Simulation summary

Crystal  System  Method  Remark  Result
a free-standing (111) film of 5 cation layers cut from polar orthorhombic (Pca21) Hf0.5Zr0.5O2  polar axis c, Hf and Zr in alternate planes, with 6 H2O taken up on each face per 45 Å² cell  r²SCAN on r²SCAN+rVV10 geometries  not checked against measurements; includes the effect of the field from its faces' net charge  surface excess energy per unit area relative to the parent crystal and gaseous H2O at 0 K, averaged over both sides -0.652 J/m2; ΔE vs. bulk m-phase (P21/c) and free H2O at 0 K -130.0 meV per cation
unsupported 5-cation-layer (111) slab cleaved from ferroelectric o-ZrO2 (Pca21)  polar axis c, with 1 × (O²⁻ added on the positive face and O²⁻ taken off on the negative face) per 46 Å² cell  one-shot HSE06 on r²SCAN+rVV10 orbitals and geometries  not checked against measurements; includes the effect of the field from its faces' net charge  slab energy in excess of the bulk crystal divided by the total area of both surfaces 1.290 J/m2; E − E(bulk monoclinic P21/c) 430.7 meV per cation; energy change relative to the bare film per pair of surface charges added (negative = favorable) 0.253 eV
unsupported (100) nanosheet comprising 6 cationic layers of orthorhombic Pbcn-HfO2  indexed on a 4.9 × 5.7 × 5.2 Å cell, at -3% biaxial strain, bare  PBEsol on r²SCAN+rVV10 geometries  not checked against measurements; the film left that phase as it relaxed, and what it became depends on the search  (E_slab − N·E_bulk)/(2A), with E_bulk at the same strain as the slab 1.442 J/m2; energy with respect to strain-free monoclinic bulk (P21/c) 584.4 meV per cation; magnitude of the vacuum potential step across the slab 0.00 eV
a free-standing (010) film of 2 cation layers cut from brookite (Pbca) TiO2  indexed on a 9.2 × 5.4 × 5.1 Å cell, bare  HSE06 on r²SCAN+rVV10 geometries  not checked against measurements; the film left that phase as it relaxed, and what it became depends on the search  slab energy in excess of the bulk crystal divided by the total area of both surfaces 0.788 J/m2; magnitude of the vacuum potential step across the slab 0.00 eV